Simulation summary

When Ge2Se3 (P-3m1) is calculated with rev-vdW-DF2, the magnetic moment is 0.0 μB/atom.
We ran HSE on Cd2ZnTe3 (Imm2) and found that its magnetic moment is 0.0 μB/atom.
We ran vdW-DF-cx on InGeTe3 (P-31m) and found that its magnetic moment is 0.0 μB/atom.
We ran r²SCAN on Mg2RhGe (P63/mmc) and found that its magnetic moment is 0.0 μB/atom.
When CaP2 (I4122) is calculated with r²SCAN, the magnetic moment is 0.0 μB/atom.
When Y4Ga2O (P21/m) is calculated with GGA-PBEsol, the magnetic moment is 0.0 μB/atom.
We ran r²SCAN on HgS (P63mc) and found that its magnetic moment is 0.0 μB/atom.
We ran r²SCAN on SrSn3 (R-3m) and found that its magnetic moment is 0.0 μB/atom.
When Cu4Te5S (Pmmn) is calculated with r²SCAN, the magnetic moment is 0.0 μB/atom.
When aragonite-type lead carbonate is calculated with HSE, the magnetic moment is 0.0 μB/atom.
We ran GGA-PBEsol on fresnoite (Ba2TiSi2O8) and found that its magnetic moment is 0.0 μB/atom.
When chalcopyrite silver indium selenide is calculated with r²SCAN, the magnetic moment is 0.0 μB/atom.